Calculated properties

Cu2Al2Te3Se (#42), carriers: electrons | full matrix elements in PBEsol, on HSE06's bands | electron mobility from full matrix elements: 790 cm²/(V s)